[DFT-HSE06] CaF2 (calcium fluoride) (Fm-3m, No. 225), N in an interstitial position (N_i), in the most stable geometry along its diffusion pathway (remark: not checked against measurements): relaxation volume at charge +1, Fermi level at the top of the valence band = 13.6 Å3, relaxation volume in charge state +1 with the Fermi level at the conduction band minimum = 25.8 Å3